Computed values

Calculations on Nb4TaC4N in Amm2 with PET-MAD-S 1.6 (machine-learned potential) yield a formation energy of -0.58 eV/atom.